Relaxed structures from a DFT study of Cl on Te's site at the Zn core of the 30° Shockley partial in ZnTe (F-43m)

They can include metastable forms and reference structures, such as a clean host or a free molecule. Learned potentials proposed many of the starting structures, and made any amorphous part.

The defect in the dipole's cell (ClTe287Zn288, charge -2, net moment 1 μB), relaxed in r2SCAN:
576
Lattice="23.1802 -21.2111 1.0321 21.8721 21.2111 -1.1864 0 0 17.2967" pbc="T T T"
Te 11.875 10.122 -0.571
Zn 14.383 11 -0.454
Zn 29.392 11.073 -0.527
Te 29.39 13.698 -0.49
Te 16.932 6.587 -0.394
Te 24.462 6.614 -0.356
Zn 19.43 7.47 -0.355
Zn 26.947 7.51 -0.416
Te 19.414 10.124 -0.383
Te 26.913 10.153 -0.432
Zn 21.913 11.015 -0.378
Te 14.412 13.665 -0.442
Te 21.923 13.665 -0.351
Zn 16.922 14.538 -0.366
Zn 24.422 14.566 -0.383
Zn 24.541 3.966 -0.274
Te 24.46 17.21 -0.308
Zn 19.494 18.096 -0.262
Zn 22.231 0.435 -0.089
Zn 14.736 0.347 -0.006
Zn 19.897 -3.095 0.099
Zn 27.42 -3.096 0.127
Te 17.422 -3.982 0.166
Te 32.581 -3.882 0.251
Te 15.004 -7.515 0.355
Zn 32.566 -6.554 0.357
Zn 12.473 -3.077 0.353
Zn 10.015 -6.627 0.591
Te 10 -4.02 0.643
Te 40.164 -4.016 0.745
Zn 35.106 -2.994 0.679
Zn 5.09 -3.086 0.812
Te 42.819 -0.453 0.899
Te 5.181 -0.437 0.93
Te 35.204 -0.334 1.034
Zn 2.735 0.462 1.031
Zn 40.354 0.454 0.98
Te 40.462 3.106 1.146
Zn 5.512 3.981 1.276
Te 35.661 6.758 1.43
Zn 8.106 7.48 1.478
Te 10.688 2.979 1.562
Te 33.063 3.22 1.572
Zn 30.651 7.591 1.624
Te 30.645 10.215 1.624
Zn 13.172 3.905 1.715
Te 13.153 6.578 1.668
Te 28.199 6.628 1.74
Te 15.651 10.121 1.717
Zn 25.663 11.036 1.738
Zn 28.155 14.586 1.689
Zn 28.285 3.976 1.819
Te 20.707 6.605 1.816
Zn 15.655 7.458 1.754
Zn 23.2 7.49 1.805
Te 23.17 10.139 1.781
Zn 18.153 11.003 1.774
Te 18.174 13.659 1.797
Te 25.662 13.678 1.767
Zn 20.677 14.55 1.815
Te 30.807 -0.459 1.943
Te 18.29 3.073 1.873
Te 25.803 3.086 1.895
Zn 20.777 3.954 1.896
Zn 35.366 4.251 1.851
Te 20.727 17.202 1.889
Zn 23.233 18.108 1.866
Zn 11.17 0.305 1.98
Te 23.484 -0.453 2.092
Zn 18.5 0.43 2.089
Zn 25.956 0.441 2.068
Te 16.049 -0.469 2.163
Te 26.148 -18.099 2.283
Zn 21.118 -17.216 2.294
Te 21.165 -3.979 2.27
Te 28.708 -3.981 2.316
Zn 16.166 -3.104 2.333
Zn 23.652 -3.096 2.253
Zn 31.205 -3.048 2.337
Te 21.236 -14.57 2.39
Te 28.753 -14.569 2.401
Zn 23.746 -13.684 2.371
Te 23.767 -11.034 2.393
Zn 26.275 -10.155 2.41
Zn 18.776 -10.14 2.434
Te 18.746 -7.503 2.41
Te 26.259 -7.505 2.371
Zn 21.235 -6.621 2.358
Zn 28.765 -6.627 2.421
Zn 16.311 -13.65 2.501
Te 31.302 -11.057 2.498
Te 16.282 -11.02 2.518
Te 33.821 -7.488 2.544
Zn 13.752 -6.644 2.533
Te 13.714 -4.027 2.483
Zn 33.808 -10.164 2.602
Zn 33.079 0.718 2.564
Zn 11.274 -10.144 2.688
Te 11.265 -7.523 2.727
Zn 36.338 -6.634 2.74
Te 36.394 -3.974 2.809
Zn 8.806 -3.097 2.849
Te 6.304 -3.994 2.949
Zn 38.927 -3.126 2.918
Te 8.86 -0.471 3.082
Te 39.149 -0.475 3.119
Zn 6.44 0.486 3.085
Zn 44.068 0.454 3.078
Te 1.477 -0.445 3.175
Zn 36.651 0.333 3.185
Te 6.774 3.115 3.441
Zn 39.305 4.012 3.365
Te 36.851 3.037 3.535
Zn 9.365 3.928 3.635
Zn 34.398 7.605 3.639
Te 9.352 6.598 3.665
Zn 31.942 4.127 3.806
Te 31.909 6.749 3.768
Zn 11.873 7.452 3.809
Te 11.88 10.131 3.753
Zn 29.393 11.074 3.805
Te 29.389 13.7 3.839
Te 14.509 3.054 3.933
Te 16.936 6.596 3.933
Zn 26.948 7.511 3.906
Te 19.415 10.128 3.94
Te 26.913 10.154 3.892
Zn 14.387 11.005 3.869
Zn 21.914 11.017 3.945
Te 14.412 13.667 3.876
Zn 24.422 14.566 3.94
Te 29.525 3.078 3.977
Zn 17 3.94 4.017
Zn 24.542 3.968 4.047
Te 24.462 6.616 3.969
Zn 19.435 7.475 3.971
Te 21.923 13.667 3.97
Zn 16.923 14.536 3.963
Te 24.459 17.211 4.01
Te 22.059 3.081 4.073
Zn 19.498 18.091 4.067
Te 27.206 -0.45 4.249
Zn 22.235 0.438 4.241
Zn 29.698 0.396 4.177
Te 12.354 -0.494 4.309
Te 19.77 -0.453 4.265
Zn 14.788 0.427 4.313
Te 22.371 -18.104 4.444
Zn 24.898 -17.212 4.444
Te 24.927 -3.977 4.43
Zn 19.905 -3.095 4.426
Zn 27.424 -3.088 4.45
Te 24.992 -14.559 4.528
Te 22.496 -7.502 4.525
Zn 24.994 -6.623 4.523
Te 17.433 -3.987 4.496
Te 17.514 -14.563 4.643
Zn 20.012 -13.675 4.566
Zn 27.514 -13.685 4.564
Te 20.02 -11.031 4.59
Te 27.54 -11.025 4.578
Zn 22.518 -10.148 4.556
Te 30.066 -7.484 4.597
Zn 17.491 -6.621 4.577
Te 32.598 -3.866 4.557
Zn 12.454 -3.103 4.635
Zn 30.06 -10.155 4.653
Zn 15.034 -10.144 4.698
Te 15.011 -7.518 4.685
Zn 32.569 -6.54 4.674
Te 12.533 -10.99 4.843
Zn 10.019 -6.643 4.914
Zn 33.236 0.711 4.914
Te 10.001 -4.029 4.982
Zn 35.162 -3.091 4.995
Te 40.167 -4.021 5.078
Zn 5.09 -3.087 5.129
Te 42.843 -0.462 5.239
Te 5.187 -0.438 5.236
Zn 40.377 0.44 5.303
Zn 2.741 0.464 5.343
Te 35.533 -0.495 5.428
Zn 10.044 0.307 5.405
Te 40.542 3.094 5.5
Zn 5.522 3.976 5.612
Zn 35.64 4.056 5.712
Te 35.675 6.688 5.747
Te 10.583 2.971 5.804
Zn 8.114 7.461 5.836
Te 33.19 3.208 5.92
Zn 30.662 7.585 5.948
Zn 13.134 3.823 6.048
Te 13.126 6.526 5.992
Te 15.641 10.101 6.039
Te 30.647 10.211 5.956
Zn 28.145 14.58 6.018
Zn 28.274 3.982 6.113
Te 20.709 6.607 6.141
Te 28.203 6.633 6.063
Zn 15.629 7.433 6.078
Zn 23.201 7.491 6.129
Te 23.167 10.138 6.106
Zn 18.145 10.99 6.099
Zn 25.661 11.031 6.062
Te 18.174 13.646 6.121
Te 25.655 13.672 6.092
Zn 20.677 14.544 6.14
Te 18.299 3.075 6.203
Te 25.8 3.087 6.221
Zn 20.785 3.957 6.223
Te 20.735 17.195 6.215
Zn 23.241 18.105 6.191
Te 31.112 -0.363 6.326
Te 23.493 -0.45 6.421
Zn 18.503 0.431 6.407
Zn 25.964 0.442 6.39
Te 16.053 -0.461 6.479
Te 26.15 -18.097 6.597
Zn 21.168 -17.213 6.634
Te 21.172 -3.976 6.598
Te 28.748 -3.945 6.63
Zn 16.154 -3.101 6.644
Zn 23.659 -3.094 6.578
Zn 31.242 -2.985 6.636
Te 21.249 -14.565 6.716
Te 28.756 -14.574 6.731
Zn 23.754 -13.674 6.695
Te 23.776 -11.023 6.716
Zn 26.283 -10.14 6.732
Te 18.749 -7.501 6.738
Te 26.277 -7.487 6.693
Zn 21.238 -6.618 6.684
Zn 28.785 -6.6 6.735
Zn 16.287 -13.652 6.821
Te 31.303 -11.07 6.833
Te 16.288 -11.022 6.846
Zn 18.778 -10.139 6.761
Zn 13.75 -6.626 6.849
Te 13.699 -4.009 6.8
Zn 33.804 -10.167 6.926
Te 33.82 -7.493 6.864
Zn 11.273 -10.134 7.027
Te 11.264 -7.514 7.061
Zn 36.346 -6.675 7.078
Te 36.409 -4.023 7.16
Zn 8.765 -3.06 7.154
Te 6.285 -4.006 7.274
Zn 38.929 -3.133 7.252
Zn 6.476 0.398 7.406
Zn 44.098 0.452 7.406
Te 8.869 -0.505 7.541
Te 39.174 -0.478 7.475
Te 1.505 -0.449 7.5
Zn 36.732 0.473 7.555
Zn 39.341 4.004 7.689
Te 6.755 3.063 7.775
Te 36.861 3.113 7.841
Zn 34.423 7.556 7.93
Zn 9.348 3.796 7.979
Te 9.359 6.516 8.006
Zn 31.943 4.087 8.063
Te 31.927 6.713 8.087
Zn 11.86 7.436 8.127
Te 11.874 10.117 8.073
Zn 29.394 11.069 8.132
Zn 26.949 7.509 8.229
Te 26.913 10.152 8.217
Zn 14.386 10.981 8.196
Te 14.419 13.641 8.21
Te 29.389 13.696 8.163
Te 14.491 3.015 8.26
Te 29.519 3.113 8.295
Zn 16.97 3.929 8.331
Te 16.929 6.588 8.254
Te 24.463 6.617 8.295
Zn 19.427 7.471 8.292
Te 19.412 10.125 8.265
Zn 21.91 11.016 8.269
Te 21.921 13.665 8.297
Zn 16.927 14.524 8.287
Zn 24.42 14.565 8.265
Te 24.46 17.21 8.34
Zn 29.738 0.469 8.415
Te 22.064 3.083 8.4
Zn 24.547 3.971 8.376
Zn 19.507 18.084 8.392
Te 12.334 -0.548 8.504
Te 19.764 -0.45 8.59
Te 27.264 -0.441 8.552
Zn 14.73 0.348 8.641
Zn 22.231 0.438 8.564
Zn 19.899 -3.093 8.748
Te 22.405 -18.107 8.783
Zn 24.92 -17.211 8.77
Te 22.506 -7.496 8.848
Zn 25.005 -6.615 8.845
Te 17.424 -3.981 8.815
Te 24.947 -3.967 8.753
Zn 27.449 -3.085 8.764
Te 24.996 -14.557 8.852
Zn 20.016 -13.673 8.888
Zn 27.512 -13.678 8.886
Te 20.028 -11.028 8.914
Te 27.539 -11.019 8.9
Zn 22.525 -10.142 8.879
Te 30.061 -7.477 8.919
Zn 17.485 -6.617 8.9
Te 32.58 -3.89 8.879
Te 17.523 -14.564 8.959
Zn 15.029 -10.143 9.017
Zn 30.055 -10.144 8.972
Te 15.005 -7.515 9.004
Zn 32.571 -6.567 9
Zn 12.47 -3.076 9.002
Te 12.539 -11.025 9.159
Zn 10.014 -6.627 9.248
Te 9.998 -4.02 9.294
Zn 35.117 -3.136 9.304
Te 40.177 -4.033 9.403
Zn 5.089 -3.085 9.461
Te 42.872 -0.469 9.566
Te 5.184 -0.436 9.58
Zn 40.419 0.445 9.628
Te 35.391 -0.468 9.659
Zn 2.739 0.463 9.682
Te 40.566 3.095 9.831
Zn 5.513 3.98 9.923
Zn 35.694 4.06 10.035
Te 35.678 6.686 10.077
Zn 8.106 7.477 10.126
Zn 33.186 0.714 10.203
Te 10.685 2.978 10.21
Te 33.19 3.274 10.26
Te 13.15 6.577 10.316
Zn 30.678 7.563 10.268
Te 30.654 10.192 10.275
Zn 28.152 14.588 10.337
Zn 13.169 3.904 10.363
Te 28.208 6.636 10.389
Zn 15.654 7.455 10.405
Te 15.65 10.117 10.373
Te 23.166 10.141 10.429
Zn 18.153 10.998 10.426
Zn 25.659 11.037 10.384
Te 25.66 13.679 10.415
Te 18.286 3.074 10.52
Te 25.816 3.089 10.545
Zn 20.773 3.957 10.541
Zn 28.29 3.993 10.467
Te 20.703 6.607 10.463
Zn 23.195 7.494 10.451
Te 18.176 13.653 10.452
Zn 20.678 14.544 10.467
Te 20.734 17.195 10.546
Zn 23.238 18.105 10.519
Zn 11.168 0.306 10.629
Te 23.51 -0.446 10.73
Te 30.959 -0.445 10.678
Zn 18.492 0.431 10.734
Zn 25.989 0.444 10.695
Te 16.044 -0.469 10.809
Te 26.15 -18.098 10.931
Te 21.176 -3.973 10.917
Zn 23.664 -3.09 10.897
Zn 21.188 -17.209 10.962
Te 21.254 -14.562 11.04
Te 28.753 -14.57 11.049
Zn 23.759 -13.674 11.02
Te 23.778 -11.023 11.041
Te 26.273 -7.49 11.019
Zn 21.24 -6.616 11.005
Te 28.74 -3.957 10.963
Zn 16.163 -3.104 10.981
Zn 31.263 -3.1 11.009
Zn 16.295 -13.656 11.132
Te 31.3 -11.06 11.146
Zn 18.778 -10.139 11.08
Zn 26.284 -10.143 11.058
Te 18.75 -7.501 11.057
Zn 28.782 -6.615 11.068
Te 13.712 -4.028 11.131
Te 16.287 -11.024 11.164
Zn 33.807 -10.175 11.249
Te 33.819 -7.499 11.192
Zn 13.75 -6.646 11.18
Zn 11.282 -10.159 11.342
Te 11.266 -7.535 11.378
Zn 36.342 -6.672 11.392
Te 36.398 -4.015 11.468
Zn 8.805 -3.096 11.499
Te 6.303 -3.993 11.598
Zn 38.927 -3.146 11.565
Te 8.86 -0.471 11.734
Zn 6.441 0.487 11.735
Zn 44.089 0.452 11.746
Te 39.137 -0.485 11.751
Te 1.494 -0.449 11.835
Zn 36.688 0.434 11.857
Zn 39.341 4.005 11.997
Te 6.774 3.116 12.09
Te 36.869 3.084 12.173
Zn 9.365 3.928 12.284
Te 9.352 6.598 12.314
Zn 34.43 7.545 12.269
Te 31.935 6.703 12.42
Te 11.879 10.131 12.404
Zn 29.393 11.073 12.442
Zn 31.997 4.073 12.519
Zn 11.873 7.451 12.459
Zn 26.942 7.516 12.549
Te 26.911 10.157 12.537
Zn 14.386 11.003 12.525
Te 14.41 13.668 12.541
Te 29.389 13.699 12.483
Te 14.507 3.054 12.581
Te 29.548 3.119 12.639
Te 16.935 6.595 12.584
Te 24.459 6.618 12.613
Zn 19.433 7.474 12.621
Te 19.415 10.126 12.592
Zn 21.913 11.016 12.596
Te 21.924 13.665 12.623
Zn 16.923 14.534 12.615
Zn 24.422 14.565 12.59
Te 22.055 3.082 12.715
Zn 16.998 3.94 12.666
Zn 24.535 3.972 12.689
Te 24.462 17.209 12.663
Zn 19.497 18.089 12.716
Zn 29.711 0.485 12.844
Te 19.767 -0.454 12.903
Te 27.24 -0.442 12.878
Zn 22.23 0.438 12.869
Te 12.353 -0.495 12.957
Zn 14.787 0.427 12.962
Te 22.404 -18.107 13.12
Zn 24.922 -17.211 13.104
Te 17.432 -3.989 13.141
Te 24.939 -3.969 13.077
Zn 19.904 -3.096 13.069
Zn 27.44 -3.087 13.101
Te 24.997 -14.559 13.18
Zn 20.014 -13.673 13.208
Zn 27.517 -13.687 13.214
Te 20.024 -11.028 13.237
Te 27.538 -11.028 13.227
Zn 22.522 -10.144 13.202
Te 22.501 -7.497 13.172
Te 30.055 -7.495 13.249
Zn 17.488 -6.624 13.222
Zn 25 -6.617 13.17
Te 32.576 -3.91 13.236
Te 17.519 -14.563 13.28
Zn 30.057 -10.164 13.302
Zn 15.029 -10.148 13.336
Te 15.008 -7.523 13.33
Zn 32.561 -6.581 13.33
Zn 12.453 -3.104 13.283
Te 12.542 -11.035 13.486
Zn 10.02 -6.646 13.559
Te 10.001 -4.031 13.63
Zn 35.129 -3.105 13.616
Te 40.164 -4.021 13.73
Zn 5.092 -3.086 13.78
Te 35.223 -0.459 13.867
Te 42.822 -0.461 13.889
Te 5.194 -0.438 13.89
Zn 40.353 0.442 13.924
Zn 2.749 0.464 14.001
Zn 10.046 0.308 14.055
Te 40.54 3.091 14.149
Zn 5.53 3.977 14.266
Zn 35.714 4.047 14.372
Te 35.692 6.672 14.417
Te 10.584 2.972 14.453
Zn 8.116 7.461 14.486
Te 33.266 3.178 14.647
Te 13.126 6.527 14.642
Zn 30.657 7.589 14.572
Te 30.648 10.212 14.589
Zn 13.135 3.824 14.697
Te 28.196 6.642 14.705
Zn 15.629 7.434 14.73
Te 15.641 10.104 14.694
Zn 18.146 10.991 14.75
Zn 25.66 11.031 14.71
Te 25.656 13.672 14.741
Zn 28.146 14.58 14.662
Te 18.297 3.072 14.85
Zn 28.257 3.997 14.786
Te 20.709 6.604 14.789
Zn 23.2 7.489 14.778
Te 23.168 10.137 14.755
Te 18.174 13.649 14.773
Zn 20.677 14.546 14.79
Zn 23.24 18.106 14.84
Te 25.789 3.088 14.857
Zn 20.783 3.954 14.869
Te 20.733 17.198 14.866
Te 23.473 -0.454 15.048
Te 30.951 -0.425 15.012
Zn 25.937 0.442 15.005
Te 16.054 -0.462 15.126
Zn 18.505 0.428 15.052
Te 21.168 -3.978 15.243
Zn 23.654 -3.097 15.222
Te 26.161 -18.098 15.26
Zn 21.173 -17.21 15.29
Zn 23.752 -13.677 15.343
Te 26.264 -7.497 15.343
Zn 21.236 -6.62 15.33
Te 28.723 -3.966 15.29
Zn 16.154 -3.103 15.291
Zn 31.224 -3.052 15.338
Te 21.244 -14.565 15.363
Te 28.759 -14.574 15.381
Zn 16.294 -13.638 15.447
Te 23.771 -11.028 15.365
Zn 18.779 -10.138 15.405
Zn 26.278 -10.148 15.381
Te 18.747 -7.502 15.384
Zn 28.772 -6.619 15.392
Te 13.699 -4.011 15.446
Te 31.304 -11.07 15.483
Te 16.286 -11.014 15.488
Te 33.819 -7.493 15.522
Zn 13.75 -6.628 15.494
Zn 33.806 -10.168 15.579
Zn 33.324 0.64 15.566
Zn 11.278 -10.143 15.657
Te 11.266 -7.522 15.702
Zn 36.334 -6.639 15.728
Te 36.376 -3.969 15.812
Zn 8.767 -3.06 15.801
Te 6.287 -4.006 15.922
Zn 38.915 -3.119 15.891
Te 1.492 -0.447 16.149
Te 39.089 -0.437 16.09
Zn 36.517 -0.086 16.09
Zn 6.481 0.398 16.059
Zn 44.083 0.453 16.053
Te 8.874 -0.505 16.192
Cl 37.012 3.274 16.248
Zn 39.293 4.033 16.276
Te 6.76 3.063 16.429
Zn 9.352 3.798 16.63
Zn 34.388 7.569 16.558
Zn 31.929 4.145 16.703
Te 9.361 6.518 16.656
Te 31.897 6.753 16.73
Zn 11.862 7.44 16.778
Te 14.493 3.015 16.909
Te 29.508 3.109 16.93
Te 22.059 3.079 17.046
Zn 16.973 3.927 16.981
Zn 29.597 0.448 17.076
Te 12.339 -0.548 17.152
Te 19.762 -0.453 17.236
Te 27.149 -0.458 17.191
Te 22.393 -18.107 17.44
Zn 24.914 -17.211 17.424
Te 24.922 -3.983 17.402
Te 24.992 -14.559 17.501
Zn 20.008 -13.68 17.534
Zn 27.511 -13.681 17.535
Te 27.537 -11.023 17.549
Zn 22.516 -10.152 17.528
Te 22.493 -7.506 17.496
Zn 17.484 -6.618 17.548
Zn 24.991 -6.628 17.496
Te 17.499 -14.553 17.6
Te 20.017 -11.036 17.562
Zn 30.054 -10.145 17.621
Te 30.058 -7.481 17.571
Zn 15.029 -10.142 17.662
Te 12.536 -11.016 17.803
